r2SCAN run on MgZn2-type ZrRe2, neutral N in an interstitial position, 36-atom cell finished: largest displacement of a host atom = 0.281 Å